Simulation summary

Crystal & Space group & Method & Remark & Calculated energy band gap [eV] & measured \\
\hline
Sr2Pb2HoCu3O8 & P4/mmm & hybrid DFT (HSE06) & 4f levels left out & 2.21 & - \\
chalcopyrite InCuSe2 & - & hybrid DFT (HSE06) & - & 0.75 & band gap 1.04 eV (298 K) \\
Pd3CeRb2S6 & Fmmm & r2SCAN+rVV10 & - & 0.91 & - \\
CsRb(ClO3)2 & C2/c & hybrid DFT (HSE06) & - & 7.26 & - \\
TaAgS3 & Pnma & hybrid DFT (HSE06) & - & 1.35 & - \\
IrSc3O6 & R-3 & hybrid DFT (HSE06) & - & 3.87 & - \\
PuSm3Rb4S8 & R-3m & r2SCAN+rVV10 & 4f levels left out & 0.95 & - \\
TeSe2 & P1 & hybrid DFT (HSE06) & - & 1.52 & - \\
ScY3C2Te2 & P3m1 & hybrid DFT (HSE06) & - & 0.00 & - \\
HfDy2Cs2S6 & C2/m & r2SCAN+rVV10 & 4f levels left out & 2.32 & - \\
Zn9Sc2La & R-3m & DFT (r2SCAN) & - & 0.00 & - \\
Co9Nb2Hf & R-3m & DFT (r2SCAN) & - & 0.00 & - \\
Ce2Br5 & P21/m & hybrid DFT (HSE06) & - & 0.92 & - \\
MnAs3 & Pnma & hybrid DFT (HSE06) & - & 0.00 & - \\
Zn2AuPd2 & P4/mbm & DFT (r2SCAN) & - & 0.00 & - \\
ZnKAs & P63/mmc & hybrid DFT (HSE06) & - & 1.24 & - \\